DFT results

Q: What does r²SCAN on r²SCAN+rVV10 geometries give for a surface Mo atom (bonded to 10 Mo, and to 3 C of the adsorbate; 0.1 Å above the adsorbate-free surface's top heavy atom) beside intact adsorbed thiophene on bare Mo(110) (coverage 0.89 per nm²) (remark: at best metastable, as a reacted form is lower)?
A: The Bader charge of Mo (ground state) is 0.33 e and the Bader charge of Mo (with the core hole, counting its charge) is -0.14 e.